With ωB97M-V/SMD//B3LYP-D4, we obtain for SiF3-CH2F in water (reactant state, dash marks the bond to be attacked) a Wiberg bond index (WBI) for the Si-C bond to the departing group of 0.80, a q_IAO(central Si) of 2.04 e, an IAO partial charge of the leaving carbon atom of -0.39 e, an ε_HOMO of -11.935 eV and a LUMO eigenvalue (state may have diffuse character) of 0.818 eV.

Calculations on the second transition state in the aqueous cleavage of the Si-C bond of SiF3-CH3 (a cluster model of a low-k organosilicate) by water (6 further explicit waters, in pure water, associative path; at this point: 2 H transfers) with ωB97M-V/SMD//B3LYP-D4 yield a Wiberg bond index (WBI) for the Si-C bond to the departing group of 0.79, a q_IAO(central Si) of 1.91 e and an IAO partial charge of the leaving carbon atom of -0.93 e.